Bi14CrO24 [P1] was studied in DFT (r2SCAN), where its mean net atomic charge of Bi from Bader analysis equals 1.92 e, its mean net atomic charge of Cr from Bader analysis equals 2.15 e and its mean net atomic charge of O from Bader analysis equals -1.21 e.